DFT-r2SCAN gives Rb₂MgC₂O₆ in No. 166 a CBM effective mass of 1.28 m₀.